Within PBEsol on HSE06 geometries, Mg on Ga's site next to Zn on Ga's site in wurtzite GaN (P63mc) (charge -1, spin 1/2, about C1 symmetry, nucleus: Ga with 4 N at 1.92 to 1.95 Å, 1.92 Å from the atom with the most spin, mean of 2 alike) (remark: the isotropic part lacks core polarization) is found to have an isotropic hyperfine parameter a(⁶⁹Ga) of -55.5 MHz and a b(⁶⁹Ga) (axial hf term, A∥ = a + 2b) of -2.06 MHz.

The ligand transfer F* + Hhfac → hfac* + HF, which hands hfac to a top Si atom (originally bonded to 3 N and 1 F) on β-Si3N4(0001) with 6.0 F and 6.0 NH per nm² (1.50 nm² cell) was studied in RPBE//r²SCAN+rVV10 (remark: not checked against measurements), where its adsorption energy of the reactant in the initial state, negative when bound equals 0.32 eV, its reaction energy from the separated reactants to the adsorbed products, before desorption equals 1.66 eV and its net reaction energy including product desorption, relative to the separated reactants, for the lowest-energy surface form found equals 1.64 eV.

tetragonal (P42/nmc) HfO2 with Sc on 12.5% of the cation sites and Mo on 6.25% of the cation sites (stress-free, one quasi-random Hf26Sc4Mo2O64 cell) was studied in r²SCAN+rVV10 (remark: the tetragonal cell is distorted, and is tetragonal only on average), where its effective coordination number of scandium equals 6.9, its mean Sc bond length equals 2.181 Å, its effective coordination number of hafnium equals 6.7, its mean Hf bond length equals 2.136 Å, its effective coordination number of molybdenum equals 4.5 and its mean Mo bond length equals 1.833 Å.

ZnTe:Br (F-43m, N_Br = 5.6×10²⁰ cm⁻³, 3.12% of Te sites) (periodically arranged neutral dopants, cell fixed to the undoped r2SCAN+rVV10 one) was studied in r2SCAN meta-GGA (remark: not checked against measurements; rough, as the carriers share unlike valleys), where its mean stress-free linear lattice strain equals 0.120 %, its fractional lattice constant change divided by dopant number density equals 2.16 Å^3 and its computed lattice-strain component of ΔEg upon doping equals -0.018 eV.